DFT results

PBE+D3 gives rhombohedral aluminium carbide ((0001) in-plane biaxial strain of +0.8%) a mean electron mass of 0.34 electron masses.
Experiment gives Cu2ZnSnS4 (I-4) a = 5.434, c = 10.856 Å (kesterite, single crystal, single-crystal XRD) and a density of 4.61 g/cm³ (tetragonal). PBE predicts that copper zinc tin sulfide (space group I-4, no. 82) has a lattice constant a of 5.475 Å, a lattice constant c of 10.94 Å, a density of 4.449 g/cm³ and a mean distance to the nearest neighbour of 2.348 Å.
HSE06@PBE gives 3R-molybdenum(IV) sulfide (space group R3m, no. 160) ((0001) in-plane biaxial strain of +2.25%) a theoretical band gap of 0.99 eV.
optB88-vdW predicts that alpha-molybdenum disilicide has a lowest optical phonon at the zone centre (negative if imaginary) of 259.9 cm⁻¹.